{"formula": "Mn2FeAg3", "sg": "P4/nmm", "xc": "r2SCAN meta-GGA", "magnetic moment [μB/atom]": 0.00}
{"formula": "AgB2Mg2", "sg": "#166", "xc": "r2SCAN meta-GGA", "bulk modulus [GPa]": 99}
{"formula": "LaN2O4SrTaTi", "sg": "#4", "xc": "HSE06 hybrid DFT", "static dielectric constant": 100.3}
{"formula": "B2F2O7P2", "sg": "#143", "xc": "G₀W₀@r²SCAN", "theoretical least direct gap by G0W0 with spin-orbit coupling [eV]": 11.00, "theoretical excess of the least direct gap over the band gap by G0W0 with spin-orbit coupling [eV]": 0.00}
{"formula": "Mn3NTe", "sg": "#221", "xc": "r2SCAN meta-GGA", "density [g/cm³]": 6.72, "energy above competing phases [meV/atom]": 222, "cohesive energy [eV/atom]": 3.67, "states at Fermi level [per eV per atom]": 0.58}
{"formula": "half-Heusler LiPZn", "case": "temperature: 300, mass of: Li, mass: 1.0", "xc": "Boltzmann equation in the hybrid HSE06, with Li's mass set to 1", "share of the lattice thermal conductivity that is tunnelling between modes at 300 K by the Boltzmann equation in HSE06, with one element's mass changed [%]": 1.00, "share of the heat-carrying phonons' scattering that is by four-phonon collisions at 300 K by the Boltzmann equation in HSE06, with one element's mass changed [%]": 10.0, "free path beyond which half of the heat is carried at 300 K by the Boltzmann equation in HSE06, with one element's mass changed [nm]": 143.7, "lattice thermal conductivity along a at 300 K by the Boltzmann equation in HSE06, with one element's mass changed [W/(m K)]": 13.12, "lattice thermal conductivity along b at 300 K by the Boltzmann equation in HSE06, with one element's mass changed [W/(m K)]": 13.12, "lattice thermal conductivity along c at 300 K by the Boltzmann equation in HSE06, with one element's mass changed [W/(m K)]": 13.12}
{"formula": "alpha-HfO8W2", "xc": "r²SCANh", "theoretical least direct gap [eV]": 5.36, "density [g/cm³]": 5.84, "energy above competing phases [meV/atom]": 39}
{"formula": "ZrSn2O6", "sg": "Pmn21", "xc": "DD-RSH-CAM with spin-orbit coupling", "theoretical band gap [eV]": 4.61}